Ba₃Pb₅ (Cmcm)
functional: HSE
mean density of states in a window of roughly ±0.4 eV centred on E_F: 0.427 states/eV per atom

Sr₃EuMg₄Bi₈ (Amm2)
functional: GGA-PBEsol
Γ-point frequency of the computational cell's topmost phonon branch: 265.9 cm-1
maximum local spin moment: 6.843 μB
mixing energy relative to EuMgBi₂ and SrMgBi₂ in the I4/mmm structure: 1.906 meV per atom

LiO (Pnma), (001) facet, 9.2 Å thick layer
functional: r²SCAN
surface energy: 1.04 J/m²

Ba₂CuO₃ (Immm)
functional: GGA-PBEsol
mean density of states in a window of roughly ±0.4 eV centred on E_F: 0.128 states/eV per atom

In₂Ga₂STe₃ (R3m), neutral Te-on-In antisite (Te_{In}) (next to 3 S and 3 Te), 32-atom host supercell, chemical potentials taken from the elemental phases
functional: LDA
remark: doubtful: it includes the strain energy of another functional's geometry
formation enthalpy: 0.82 eV

Zn₂PSb₂As (Cc)
functional: PET-OMAD-S (machine-learned potential)
cell volume per atom: 24.9 Å3/atom

Ni₅In (Cmmm)
functional: GAM
mean density of states in a window of roughly ±0.2 eV centred on E_F: 1.403 states/eV per atom
spin polarization near the Fermi level: -64.50 %
maximum local spin moment: 0.418 μB

Zr₃Ti₃Ta₂N₂ (Fmmm)
functional: HSE
remark: doubtful: the cell and its end members may not have kept one structure
mixing energy relative to Ti₃TaN and Zr₃TaN in the Pm3̄m structure: 27.86 meV per atom

Sc₂SnN (P6₃/mmc), neutral interstitial Sn (Snᵢ), 32-atom host supercell, chemical potentials taken from the elemental phases
functional: r²SCAN
formation enthalpy: 6.34 eV

Ga3Al2As2Sb3 (I-4m2)
functional: PBEsol+D3(BJ)
remark: doubtful: the gap is so narrow that the bands may be inverted
directionally averaged hole effective mass (harmonic mean): 0.069 mₑ

In₆N₄PAs (P3m1), neutral In-site vacancy (V_{In}) (site 3 of 6), 36-atom host supercell, chemical potentials taken from the elemental phases
functional: r²SCAN
formation enthalpy: 0.66 eV

Fe₅Co₃ (I4/mmm), (100) facet, 9.9 Å thick layer
functional: HSE
remark: doubtful: it includes the strain energy of another functional's geometry
surface energy: 2.38 J/m²

LaRhSi (P2₁3), (001) facet, 6.3 Å thick layer
functional: r²SCAN+D3(BJ)+SOC
surface energy: 1.63 J/m²

Hf3SnSe8 (P2/m), neutral H interstitial, 24-atom cell, from the pure elements
functional: LDA
remark: doubtful: it includes the strain energy of another functional's geometry
formation enthalpy: -0.09 eV

Sb₄S₂SeTe₃ (Cm)
functional: mTASK
directionally averaged hole effective mass (harmonic mean): 0.324 mₑ

Ga₂Al₅P₇ (Imm2), neutral Al-site vacancy (V_{Al}) (site 3 of 3), 28-atom host supercell, chemical potentials taken from the elemental phases
functional: MACE-MPA-0+D3(BJ) (machine-learned potential)
formation enthalpy: 3.87 eV

Fe₁₃Sn₃ (Pm3̄m)
functional: r²SCAN
mean density of states in a window of roughly ±0.4 eV centred on E_F: 0.581 states/eV per atom
spin polarization near the Fermi level: -43.15 %
maximum local spin moment: 2.898 μB

Cr₃Mn₄ (I4/mmm), (001) facet, 9.7 Å thick layer
functional: GGA-PBEsol
workfunction: 4.22 eV

Cd3Hg3S4Se2 (P3m1), As substituting for Se (next to 4 Cd), 1 in 6
functional: SCAN+rVV10
remark: doubtful: it includes the strain energy of another functional's geometry
ΔE_sub: 2.13 eV

stibnite Sb₂S₃ (Pnma)
functional: rev-vdW-DF2
calculated band gap E_g: 1.21 eV
lab value: band gap = 1.7 eV (orthorhombic, 300 K)

La₂NiCuO₆, (112̄0) slab, roughly 11 Å in thickness, outermost O sites occupied by S
functional: GGA-PBEsol
mean density of states in a window of roughly ±0.2 eV centred on E_F: 0.364 states/eV per atom

rhombohedral LaCuO₃
functional: r²SCAN
mean density of states in a window of roughly ±0.4 eV centred on E_F: 0.242 states/eV per atom

Co₃CuAl₄ (P4/mmm), neutral Co-site vacancy (V_{Co}) (site 2 of 2), supercell of 32 atoms
functional: MS-B86bl
mean density of states in a window of roughly ±0.4 eV centred on E_F: 0.389 states/eV per atom

TaIr2 (Cmmm)
functional: MACE-MPA-0 (machine-learned potential)
enthalpy of formation: -0.65 eV atom⁻¹

In6PSb5 (C2), (100) surface, 20.4 Å film
functional: GGA-PBEsol
surface energy: 0.44 J/m²

CuI₂Br (P2₁/m)
functional: GGA-PBEsol
enthalpy of formation: -0.36 eV atom⁻¹

Ta2MoSe4Te2 (P3m1), neutral Ta-on-Mo antisite, 36-atom cell
functional: r²SCAN+rVV10
remark: doubtful: the cells may differ in a second way, such as a distortion that only some of them made, so their differences needn't come from the stated change
mean density of states in a window of roughly ±0.4 eV centred on E_F: 0.533 states/eV per atom

Pb₂HgS₂I₂ (C2/m), (010) facet, 6.6 Å thick layer
functional: HSE
avg. NN distance r_NN: 2.680 Å
slab thickness between the outermost nuclei: 4.978 Å
minimum atomic pair distance r_min: 2.325 Å

IrRh2NiAl4 (R-3m), (10-10) surface, 6.0 Å film
functional: r²SCAN
calculated band gap E_g: 0.00 eV

RbAgI₂ (I4̄m2), substitutional Te impurity at the I site (Te_{I}), substitution level 1/18
functional: HSE
unit-cell edge length a: 4.571 Å
lattice constant c: 15.38 Å
average bond length at the dopant site (2 nearest neighbors): 2.717 Å
change in average atomic volume: -0.014 %

SrPb₂Te₃ (P3̄m1), (101̄0) facet, 11.9 Å thick layer
functional: SOGGA
electron affinity χ: 3.99 eV

AgCuHgSiS₄ (I4̄), substitutional Sb impurity at the S site (Sb_{S}), substitution level 1/16
functional: HSE
remark: doubtful: a missing or small moment may come from starting with too little spin, or none
calculated max. energy gap near E_F: 0.226 eV
calculated ε(lowest unoccupied) − ε(highest occupied): 0.000 eV
total spin magnetic moment of the cell: 0.000 μB
maximum local spin moment: 0.000 μB